With PBE, we obtain for Si4O7N [P1] (middle pair) a shortest N–N distance of 3.531 Å.
Calculations on K4Ta2Sb2O11N [Amm2] (dopants close together) with PBEsol yield a shortest N–N distance of 2.705 Å.
With LDA, we obtain for Si9C8N [Cm] (dopants close together) a shortest N–N distance of 3.029 Å.